{"formula": "α-AlF3(01-12) at its fivefold-coordinated site", "case": "ligand transfer F* + Al(C2H5)3 → C2H5* + AlF(C2H5)2, which hands C2H5 to a top Al atom (originally bonded to 5 F), in-plane supercell area: 1.92 nm2", "xc": "r2SCAN+rVV10", "remark": "not checked against measurements", "adsorption energy before reaction (negative if bound) [eV]": -2.32, "reaction energy (from the separated reactants to the adsorbed products, before desorption) [eV]": -1.46, "reaction energy (from the separated reactants to the separated products, in the surface's lowest form found) [eV]": 0.36}
{"formula": "Ru(0001) with 1 ML of H in fcc sites", "case": "surface Ru atom (bonded to H and 12 Ru; 2.1 Å below the adsorbate-free surface's top heavy atom; one of 3 alike) beside intact adsorbed SiH2(NHtBu)2, coverage = 0.63/nm2", "xc": "RPBE ΔSCF on r2SCAN+rVV10 geometries", "remark": "its lab check passed, but had no case like this; at best metastable, as a reacted form is lower", "core-level Ru 3d5/2 binding energy (from the Fermi level, calibrated to one measured line) [eV]": 280.03, "core-level Ru 3d5/2 binding-energy shift (relative to the substrate's own line) [eV]": 0.03}
{"formula": "NH2NH on Ir(100)", "xc": "rev-vdW-DF2", "remark": "this method missed its lab check", "formation energy (against NH3(g) and H2(g)) [eV]": 0.19}
{"formula": "Ga on As's site near the interface of Al2O3 on As-terminated GaAs(001)", "case": "9.4 Å into the GaAs from interface 2, the lower As-terminated (001) face of GaAs against Al2O3, at a site bonded to 4 Ga", "xc": "DFT-HSE06", "remark": "one site in one model; not converged with the cell's size; this method missed its lab check; includes rebonding", "vertical level above valence band of GaAs (charge 0 to -1) [eV]": 0.85, "relaxation energy after the vertical transition (charge 0 to -1) [eV]": 0.44, "vertical level above valence band of GaAs (charge -1 to 0) [eV]": 0.20, "relaxation energy after the vertical transition (charge -1 to 0) [eV]": 0.20, "mass-weighted displacement ΔQ between the charge states (0/-1) [amu^½ Å]": 4.0}
{"formula": "gaseous SnMe3(O2CH)", "case": "name: (formato)trimethyltin", "xc": "G0W0@ωB97X-D3(BJ)//ωB97X-D3(BJ)", "remark": "not checked against measurements", "binding energy of occupied level 8 (counted from the highest, with levels of like energy grouped) [eV]": 14.9, "binding energy of occupied level 9 (counted from the highest, with levels of like energy grouped) [eV]": 15.0, "binding energy of occupied level 10 (counted from the highest, with levels of like energy grouped) [eV]": 16.1, "binding energy of occupied level 11 (counted from the highest, with levels of like energy grouped) [eV]": 16.8, "binding energy of occupied level 12 (counted from the highest, with levels of like energy grouped) [eV]": 20.1, "binding energy of occupied level 13 (counted from the highest, with levels of like energy grouped) [eV]": 22.2}
{"formula": "α-cristobalite SiO2(101) with 4.9 single silanols per nm²", "case": "loss peak (mostly the O-H stretch of hydrogen-bonded OH bonded to Si; the higher in wavenumber of 2 such) in the infrared difference spectrum (after less before, reacting groups only, field normal to the surface, 20 cm-1 line width) of the step O-Mo(NMe2)3* → O-MoH(NMe2)2* + MeN=CH2 (earlier: Mo(NMe2)4 binds at O-H and loses NMe2 as HNMe2), 1.6 nm² cell", "xc": "r2SCAN+rVV10", "remark": "such values missed their lab check in r2SCAN+rVV10; the product may have lower forms", "harmonic wavenumber [cm-1]": 3544}
{"formula": "hydroxylated α-Al2O3(0001) slab bearing 15.3 bridging OH per square nanometer of surface", "case": "band of the bend of OH bonded to two Al and Ru (mixed with the bend of OH bonded to two Al; the highest in wavenumber of 3 such; one mode per cell) at the reacting site after the step O-H* + Ru(EtCp)2 → O-Ru(EtCp)* + EtCpH, slab model with a cell area of 1.4 nm²", "xc": "DFT-PBEsol", "remark": "not checked against measurements; the product may have lower forms; rough, from few k-points", "infrared intensity (per cell, summed over both in-plane directions) [km/mol]": 530}
{"formula": "In-Ga-Zn oxide (amorphous, 10:1:1 metal atomic ratio)", "case": "O atom (neighbours Zn at 2.12 Å (which has 4 O), In at 2.15 Å (5 O), In at 2.15 Å (6 O), In at 2.18 Å (5 O)), defect-free, melt-quenched sample 7", "xc": "LAK ΔSCF on r2SCAN geometries", "remark": "not checked against measurements; a learned potential made the glass", "core-level O 1s binding-energy shift (relative to its element's mean in the defect-free film) [eV]": 0.31}
{"formula": "gas-phase dissociation YCp2(SiH3)⁻ → YCp(SiH3)⁻ + Cp", "xc": "ωB97M-V//ωB97X-D3(BJ)", "remark": "not checked against measurements", "dissociation energy at 0 K [eV]": 4.40}
{"formula": "splitting of the silicon model compound Si(SiH3)(OH)2-SiH3 at the Si-Si bond by the HF2⁻ anion in water", "case": "with 4 extra explicit water molecules and 1 M etchant, via an associative route", "xc": "PBE0-D3(BJ)/SMD//B3LYP-D4", "remark": "this method missed its lab check", "Gibbs energy barrier at 25 °C (largest rise from the reactants or any minimum reached first) [kJ/mol]": 48.3, "log10 of the Eyring rate per bond in s⁻¹ (25 °C, 1 mol/L of etchant)": 4.3}
{"formula": "single-layer ZrOI2 with the NbOI2-type structure", "case": "geometry optimization started from a polar phase", "xc": "r2SCAN+rVV10", "remark": "not checked against measurements; it has no polar well", "calculated band gap [eV]": 1.28}
{"formula": "near-interfacial V_Ge center in a HfO2-on-Ge(001) stack", "case": "HfO2/Ge(001) interface 1 at the upper face of the Ge, 7.5 Å deep in Ge, site with Ge coordination number 4", "xc": "DFT-r2SCAN", "remark": "one site in one model; one charge is only metastable; not converged with the cell's size; the same calculation in HSE06 missed its lab check", "transition level above valence band of Ge (-2/-3) [eV]": 0.53}
{"formula": "amorphous ternary oxide containing indium and zinc in a mole ratio of 1 to 5", "case": "O atom (neighbours Zn at 1.91 Å (which has 4 O), Zn at 2.00 Å (4 O), Zn at 2.01 Å (4 O), Zn at 2.05 Å (4 O)), pristine structure from quench run 2, 1 eV line broadening, absolute energy scale set by the measured peak of ZnO", "xc": "r2SCAN with half a core hole", "remark": "such values missed their lab check; a learned potential made the glass", "onset of the O K-edge absorption (where the cross-section reaches 0.25 Mb) [eV]": 531.57, "centroid of the O K-edge absorption (over 528 to 548 eV) [eV]": 539.06, "peak energy of the O K-edge absorption (1st of 3 peaks) [eV]": 534.7, "peak energy of the O K-edge absorption (2nd of 3 peaks) [eV]": 536.7, "peak energy of the O K-edge absorption (3rd of 3 peaks) [eV]": 543.8}
{"formula": "InAlP2", "sg": "#115", "case": "hydrogen at the phosphorus position", "xc": "DFT-HSE06", "remark": "a charge may not be stable", "lowest stable charge [e]": -2}
{"formula": "cubic yttrium oxide", "case": "germanium–vacancy defect pair (Ge(Y)–V(O)), charge -1, on the Y site with 6 O at 2.25 to 2.33 Å, atom: O with 1 Ge at 1.91 Å and 3 Y at 2.32 to 2.36 Å, 1.9 Å from the defect", "xc": "PBEsol ΔSCF on r2SCAN geometries", "remark": "such values missed their lab check", "core-level O 1s binding-energy shift (relative to the perfect crystal) [eV]": 0.19}
{"formula": "monoclinic hafnium oxide", "sg": "#14", "case": "manganese at the hafnium position, defect charge -2, spin magnetic moment 5 μB", "xc": "DFT-HSE06", "distance from Mn to O (the 7th nearest O) [Å]": 2.42, "stretching force constant between Mn and O (the 7th nearest O) [eV/Å²]": -0.7}